Calculated properties

Task: estimate the r2SCAN+D4 result for terbium monobromide (TbBr) [R-3m].
Answer: bulk modulus K 25 GPa